{"formula": "amorphous InGaZnO4", "case": "O atom (bonded to 1 In, 1 Ga and 1 Zn; 2.88 Å from the defect) at interstitial H (charge -1; as H on metal; nearest metals Ga at 1.6 Å, Zn at 1.8 Å, Ga at 2.9 Å, In at 3.0 Å and Ga at 3.2 Å)", "xc": "r2SCAN meta-GGA", "remark": "such values missed their lab check; a learned potential made the glass; usually not the lowest form at this charge; the sign means little, as η is near 1", "¹⁷O QCC (C_Q) [MHz]": -3.77, "asymmetry parameter of the nuclear quadrupole interaction": 0.93}